Simulation summary

formula; space group; case; theory; remark; result
KCu3Ni3Sc(P2O7)4; P2; -; r²SCAN+U; the magnetic order is undecided; net spin moment 0.02 μB/atom
Ca3GeSe2S2; P31; -; r²SCAN+rVV10; -; volume per atom 24.2 Å^3/atom
Cu3PSeS3; Pmn21; -; r²SCAN+rVV10; -; volume per atom 17.6 Å^3/atom
ScIn7O12; C2/c; -; r²SCAN; -; enthalpy of formation -2.09 eV/atom
NaCaMgZrCo3Si3; P4/nmm; -; r²SCAN; -; enthalpy of formation -0.50 eV/atom
Y2RuCu; Fm-3m; -; r²SCAN; -; "modulus of rigidity (G) 41 GPa; Young's modulus (Y) 108 GPa"
WPt3; C2/m; elements: metals; r²SCAN; -; lowest antisite pair formation energy 1.13 eV
LaRu2P2; Immm; -; r²SCAN; -; net spin moment 0.00 μB/atom